PBE run on CdHgZnSe3 (P3m1), (11-20) surface, 8.6 Å film finished: mean NN distance = 2.541 Å, distance between the top and bottom atomic planes of the slab = 7.116 Å, minimum interatomic distance = 2.435 Å
PBEsol run on YScIn2N4(010) (Cm), 5.0 Å film finished: mean NN distance = 2.126 Å, distance between the top and bottom atomic planes of the slab = 3.385 Å, minimum interatomic distance = 2.026 Å
PBEsol run on molybdenum (Mo), (311) face, 6.6 Å film finished: mean NN distance = 2.565 Å, distance between the top and bottom atomic planes of the slab = 5.723 Å, minimum interatomic distance = 2.513 Å
PBE run on In2Al5(11-20) (R-3m), 7.7 Å film finished: mean NN distance = 2.822 Å, distance between the top and bottom atomic planes of the slab = 6.891 Å, minimum interatomic distance = 2.689 Å
PBE run on CoCuAl, (100)-oriented film, about 7 Å thick, with In for the outermost Al finished: mean NN distance = 2.497 Å, thickness t measured between outermost atomic centres = 6.520 Å, separation between a replacement atom and the closest atom in the rest of the thin film = 2.689 Å
PBEsol run on manganese disulfide (MnS2) (Fd-3m), (001) face, 9.3 Å film finished: mean NN distance = 2.247 Å, distance between the top and bottom atomic planes of the slab = 6.941 Å, minimum interatomic distance = 2.178 Å
rev-vdW-DF2 run on PbSiAsSb (R3m), nanosheet, 2 layers finished: mean NN distance = 2.533 Å, thickness t measured between outermost atomic centres = 14.11 Å, average interlayer distance d = 9.164 Å
r²SCAN run on MoCo2B4(001) (Immm), 12.3 Å film finished: mean NN distance = 1.924 Å, distance between the top and bottom atomic planes of the slab = 10.59 Å, minimum interatomic distance = 1.782 Å
PBEsol run on Ti2CN(100) (Pmmn), 9.0 Å film finished: mean NN distance = 2.034 Å, distance between the top and bottom atomic planes of the slab = 7.550 Å, minimum interatomic distance = 1.961 Å
PBEsol run on B2 NiMn(110), 8.1 Å film finished: mean NN distance = 2.432 Å, distance between the top and bottom atomic planes of the slab = 6.213 Å, minimum interatomic distance = 2.374 Å
PBE+D3(BJ) run on nickel phosphorus trisulfide (NiPS3) (C2/m), nanosheet, 2 layers (remark: not the ground state) finished: mean NN distance = 2.126 Å, thickness t measured between outermost atomic centres = 9.238 Å, average interlayer distance d = 6.190 Å
PBE+D3(BJ) run on NbMoS3Se (Cm), nanosheet, 2 layers finished: mean NN distance = 2.438 Å, thickness t measured between outermost atomic centres = 9.268 Å, average interlayer distance d = 5.986 Å
PBE run on ordered Cd0.5Zn0.5S(11-20) (R3m), 8.0 Å film finished: mean NN distance = 2.361 Å, distance between the top and bottom atomic planes of the slab = 6.660 Å, minimum interatomic distance = 2.283 Å
PBE run on rock-salt AgCl (Fm-3m), (001) surface, 11.2 Å film finished: mean NN distance = 2.773 Å, distance between the top and bottom atomic planes of the slab = 8.558 Å, minimum interatomic distance = 2.746 Å
PBEsol run on GaNbO4 (C2/m), (100) surface, 17.9 Å film finished: mean NN distance = 1.890 Å, distance between the top and bottom atomic planes of the slab = 16.47 Å, minimum interatomic distance = 1.779 Å
PBE+D3(BJ) run on WMoSe2Te2 (Pmn21), sheet, 2 layers finished: mean NN distance = 2.615 Å, thickness t measured between outermost atomic centres = 10.79 Å, average interlayer distance d = 6.828 Å
PBEsol run on GaAl2As3(11-20) (P3m1), 8.0 Å film finished: mean NN distance = 2.443 Å, distance between the top and bottom atomic planes of the slab = 6.551 Å, minimum interatomic distance = 2.429 Å
PBEsol run on B27 titanium monosilicide(100), 6.5 Å film finished: mean NN distance = 2.431 Å, distance between the top and bottom atomic planes of the slab = 4.814 Å, minimum interatomic distance = 2.368 Å
PBE+D3(BJ) run on VSeTe (P-3m1), nanosheet, 2 layers finished: mean NN distance = 2.550 Å, thickness t measured between outermost atomic centres = 9.649 Å, average interlayer distance d = 6.191 Å
r²SCAN run on Mg2HgZnO4(010) (Amm2), 8.0 Å film finished: mean NN distance = 1.920 Å, distance between the top and bottom atomic planes of the slab = 7.232 Å, minimum interatomic distance = 1.840 Å
PBEsol run on Mn3Ge(111) (Pm-3m), 10.4 Å film finished: mean NN distance = 2.476 Å, distance between the top and bottom atomic planes of the slab = 8.618 Å, minimum interatomic distance = 2.451 Å
PBEsol run on ferroelectric lithium tantalate(11-20), 7.7 Å film finished: mean NN distance = 1.895 Å, distance between the top and bottom atomic planes of the slab = 7.662 Å, minimum interatomic distance = 1.779 Å
r²SCAN run on ordered W0.5Mo0.5(100) (C2/m), 13.3 Å film finished: mean NN distance = 2.681 Å, distance between the top and bottom atomic planes of the slab = 11.02 Å, minimum interatomic distance = 2.640 Å
PBE run on ZrWN2 (P-6m2), (11-20) surface, 3.7 Å film finished: mean NN distance = 2.046 Å, distance between the top and bottom atomic planes of the slab = 2.418 Å, minimum interatomic distance = 2.039 Å